Computed values

hybrid DFT (HSE06) run on diamond cubic Si (space group Fd-3m), C on Si's site next to Sb on Si's site, net spin 1 μB at charge 0 and 0 μB at charge -1 (remark: from an extrapolated curve; such barriers missed their lab check, and real ones can be far lower) finished: classical barrier for hole capture at charge state -1 (configuration-coordinate diagram) = 1.47 eV
DFT (r2SCAN) run on HfO2 (space group Pca21), W on Hf's site, net spin 1 μB at charge +1 and 2 μB at charge 0 (remark: such barriers missed their lab check, and real ones can be far lower) finished: E_b,n (classical, CC diagram, q = +1 before capture) = 0.55 eV, nonradiative electron capture barrier in the Marcus approximation, charge state +1 before capture = 0.50 eV, activation barrier for capture of a hole at charge 0, Marcus model = 0.99 eV
DFT (r2SCAN) run on anatase TiO2 (space group I41/amd), N on O's site, net spin 2 μB at charge +3 and 1 μB at charge +2, in a metastable form at charge +2 (remark: one charge is never the lowest (negative U); the host also self-traps holes; from an extrapolated curve; such barriers missed their lab check, and real ones can be far lower) finished: classical barrier for hole capture at charge state +2 (configuration-coordinate diagram) = 0.01 eV
DFT (r2SCAN) run on HfZrO4 (space group Pc), Cr on Hf's site, net spin 1 μB at charge +1 and 2 μB at charge 0 (remark: such barriers missed their lab check, and real ones can be far lower) finished: E_b,n (classical, CC diagram, q = +1 before capture) = 1.58 eV